DFT results

CdIn4I6 [P4/mnc]; r2SCAN+rVV10; occupation n_4d per Cd atom: 10; DOS-weighted average of E − E_VBM over occupied Cd 4d states: -8.47 eV; occupation n_5s per In atom: 1.9; DOS-weighted average of E − E_VBM over occupied In 5s states: -2.97 eV; occupation n_5p per In atom: 1.1; occupation n_5p per I atom: 5.3
FeCo3Ni8 [P-31m]; r2SCAN; calculated band gap: 0.0 eV